First-principles data

c-Si, defect pair of substitutional B and substitutional Zn, charge 0, spin 1/2, about Cs symmetry, nucleus: Si with 4 Si at 2.36 to 2.37 Å, 3.81 Å from the atom with the most spin, mean of 2 alike, the lower in isotropic coupling's size of 2 such | r2SCAN on HSE06 geometries (remark: the ground state is unsure; probably depends on the cell's size; the isotropic part lacks core polarization) | ²⁹Si isotropic hyperfine coupling constant -7.58 MHz | ²⁹Si anisotropic hyperfine parameter b (with A∥ = a + 2b) -2.78 MHz
α-cristobalite SiO₂ cut along the (101) plane and hydroxylated to 4.9 Q³ Si–OH groups per nm², etch step (*O)3Si(CF3) + HF(g) + H2O(g) → (*O)2SiF(CF3) + *OH + H2O(g) (HF breaking the Si-O back bond, with H2O as the proton's relay), 1.63 nm² slab model | r2SCAN+rVV10 (remark: this method missed its lab check on barriers; a lower path may exist; the saddle may be that of another motion) | forward barrier from the adsorbed state 1.52 eV | saddle-point energy relative to the separated-reactant asymptote 0.12 eV